DFT results

[rev-vdW-DF2] reaction Ir(cod)(Cp)* → Ir(cyclo[CCH2CH2CHCHCH2CH2CH])(Cp)* + H* on Ir(211) precovered with 7.7 O per nm², 1.82 nm² cell, cod: 1,5-cyclooctadiene (remark: this method missed its lab check on clean surfaces' barriers; the barrier may be too high, as the path starts above the reactants' lowest state; the barrier may be too low, as DFT didn't follow the whole path; any barrier to entering the layer is left out; DFT didn't follow the whole path): transition-state energy relative to the gas-phase reactant = -0.52 eV
[r2SCAN+rVV10//rev-vdW-DF2] SiH(CH3)3(a) → SiH(CH3)2(a) + CH3(a) on bromine-precovered molybdenum (110) at 5.3 Br nm⁻², 1.12 nm² cell (remark: the same calculation in rev-vdW-DF2 missed its lab check on clean surfaces' barriers; the layer rearranges into a higher form than its reference, and a lower one may exist; any barrier to entering the layer is left out; only an estimate, as no saddle converged): transition-state energy relative to the gas-phase reactant = 0.06 eV
[r2SCAN+rVV10//rev-vdW-DF2] reaction Ru(dmbd)(CO)3* → Ru(CH3C(CH)C(CH2)CH3)(CO)3* + H* on Ru(10-15) precovered with 1.2 dmbd per nm², 1.69 nm² cell, dmbd: 2,3-dimethylbutadiene (remark: the same calculation in rev-vdW-DF2 missed its lab check on clean surfaces' barriers): transition-state energy relative to the gas-phase reactant = -4.33 eV
[r2SCAN+rVV10//rev-vdW-DF2] the reaction RhH(CO)4* → RhH(CO)3* + CO* on Rh(111) precovered with 9.9 H per nm², 1.01 nm² cell (remark: the same calculation in rev-vdW-DF2 missed its lab check on clean surfaces' barriers; the slab's lower magnetic state isn't used): transition-state energy relative to the gas-phase reactant = -3.98 eV